r2SCAN+rVV10 gives a MgI2/arsenene heterobilayer a binding energy E_b of 9.77 meV/Å^2, a van der Waals gap of 3.82 Å and an interface dipole (ID) of -0.134 eV.

HSE06 predicts that tetragonal ordered InSb0.5P0.5 (No. 122) has a calculated energy band gap of 0.8 eV.

r2SCAN+rVV10 with HSE06 band edges predicts that trigonal Cs2PtC2(11-20) deposited on rhombohedral Al2O3(01-12) has a VBO (Cs2PtC2 relative to Al2O3) of 3.53 eV and a CBO (Cs2PtC2 relative to Al2O3) of -3.15 eV.

r2SCAN+rVV10 predicts that P6/mmm TaB2(10-11) on F-43m GaP(110) (remark: this method failed a lab check: work of separation) has a work of separation per unit area of 1.44 J m-2.

r2SCAN+rVV10 gives tetragonal SnO(001) on tetragonal Sr2ZnN2(001) a work of separation per unit area of 0.470 J m-2, a shortest interfacial contact distance of 3.59 Å and a dipole-induced potential shift at the interface of 2.06 eV.

r²SCAN gives orthorhombic HfZn5 (No. 65) a mean atomic volume of 15 Å3/atom.

r2SCAN with HSE06 band edges gives the Sr3Ru–a-ZrO2 interface (remark: a learned potential made the glass; doubtful) a barrier height Φ_Bp of 4.35 eV.

r2SCAN+rVV10 with HSE06 band edges gives cubic CoCr2O4(111) deposited on hexagonal MoSe2(0001) a VBO (CoCr2O4 relative to MoSe2) of -0.860 eV and a CBO (CoCr2O4 relative to MoSe2) of 1.59 eV.

HSE06 with r2SCAN's spin-orbit shift predicts that a LaOCl/MoTeSe heterobilayer has a calculated energy gap of MoTeSe of 1.59 eV and a calculated energy gap of LaOCl of 5.90 eV.

r2SCAN+rVV10 with HSE06 band edges gives R-3m RbLuO2(0001) on I-42d CuInSe2(101) a VBO (RbLuO2 relative to CuInSe2) of 0.0646 eV and a CBO (RbLuO2 relative to CuInSe2) of 4.49 eV.

r2SCAN+rVV10 gives cubic Al(100) on orthorhombic InBr(010), fit 2 a shortest interfacial contact distance of 3.03 Å and a dipole-induced potential shift at the interface of 0.291 eV.

r2SCAN+rVV10 with HSE06 band edges predicts that a CaFI/HfSeS heterobilayer (remark: this method failed a lab check: barrier for holes) has a VBO (HfSeS relative to CaFI) of 0.873 eV.